AlPb₂TaO₆ (Pmm2) by DFT (PBEsol) → theoretical minimum direct energy gap 1.500 eV
CuO (P4₂/mmc), biaxial ε∥ = +2%, (001) plane by DFT (PBE) → D(E) averaged from about 0.2 eV below to about 0.2 eV above EF 0.553 states/eV per atom, average Fermi velocity 2.998 10⁵ m/s, strain energy 4.059 meV atom⁻¹, average in-plane stress (tensile positive) 3.651 GPa
Cu₄GaAsO₈ (I-4m2) by r2SCAN meta-GGA → maximum spin magnetic moment on a single atom 0.668 μ_B
TaIrAl2 (I-4m2), +2.4% uniaxial strain along [110], other dimensions held by DFT (PBEsol) → density of states at the Fermi level 0.573 states/eV per atom, average Fermi velocity 3.429 10⁵ m/s, strain energy 8.308 meV atom⁻¹, uniaxial tensile stress (negative in compression) 7.230 GPa